Simulation summary

Crystal	Symmetry	Functional	Result
La3ZnSn	C2/m	r2SCAN	interband part of Im ε(ω) at a photon energy of 0.5 eV 61; interband part of Im ε(ω) at a photon energy of 0.75 eV 37; interband part of Im ε(ω) at a photon energy of 1 eV 34; interband part of Im ε(ω) at a photon energy of 1.25 eV 30; interband part of Im ε(ω) at a photon energy of 1.5 eV 29; interband part of Im ε(ω) at a photon energy of 2 eV 21
SrNi2Ge	P6_3/mmc	r2SCAN	interband part of Im ε(ω) at a photon energy of 0.5 eV 3.6; interband part of Im ε(ω) at a photon energy of 0.75 eV 3.6; interband part of Im ε(ω) at a photon energy of 1 eV 5.3; interband part of Im ε(ω) at a photon energy of 1.25 eV 11; interband part of Im ε(ω) at a photon energy of 1.5 eV 14; interband part of Im ε(ω) at a photon energy of 2 eV 9.1
SrZnSi2	Cmcm	r2SCAN	interband part of Im ε(ω) at a photon energy of 3 eV 14; interband part of Im ε(ω) at a photon energy of 5 eV 8.5
LaIrGa5	P4/mmm	r2SCAN	interband part of Im ε(ω) at a photon energy of 0.5 eV 43; interband part of Im ε(ω) at a photon energy of 0.75 eV 38; interband part of Im ε(ω) at a photon energy of 1 eV 30; interband part of Im ε(ω) at a photon energy of 1.25 eV 26; interband part of Im ε(ω) at a photon energy of 1.5 eV 23; interband part of Im ε(ω) at a photon energy of 2 eV 18
CaYbC2Br	P-1	r2SCAN	interband part of Im ε(ω) at a photon energy of 3 eV 2.2; interband part of Im ε(ω) at a photon energy of 5 eV 2.6
Ca3Pd2Zn9	Immm	r2SCAN	interband part of Im ε(ω) at a photon energy of 0.5 eV 109; interband part of Im ε(ω) at a photon energy of 0.75 eV 64; interband part of Im ε(ω) at a photon energy of 1 eV 43; interband part of Im ε(ω) at a photon energy of 1.25 eV 30; interband part of Im ε(ω) at a photon energy of 1.5 eV 22; interband part of Im ε(ω) at a photon energy of 2 eV 13
Zr2Ta3W	R-3m	r2SCAN	interband part of Im ε(ω) at a photon energy of 3 eV 20; interband part of Im ε(ω) at a photon energy of 5 eV 11
La8MgAl7O24	Pm-3m	r2SCAN	interband part of Im ε(ω) at a photon energy of 3 eV 0.01; interband part of Im ε(ω) at a photon energy of 5 eV 0.84
PtIn3	Pnma	r2SCAN	interband part of Im ε(ω) at a photon energy of 3 eV 13; interband part of Im ε(ω) at a photon energy of 5 eV 6.2
HfNb2C2	Immm	r2SCAN	interband part of Im ε(ω) at a photon energy of 0.5 eV 43; interband part of Im ε(ω) at a photon energy of 0.75 eV 24; interband part of Im ε(ω) at a photon energy of 1 eV 23; interband part of Im ε(ω) at a photon energy of 1.25 eV 20; interband part of Im ε(ω) at a photon energy of 1.5 eV 18; interband part of Im ε(ω) at a photon energy of 2 eV 17
Ni9Ge2Si	P4/mmm	r2SCAN	interband part of Im ε(ω) at a photon energy of 3 eV 9.3; interband part of Im ε(ω) at a photon energy of 5 eV 8.1
Nb12Al3Sn	Pmmm	r2SCAN	interband part of Im ε(ω) at a photon energy of 3 eV 22; interband part of Im ε(ω) at a photon energy of 5 eV 11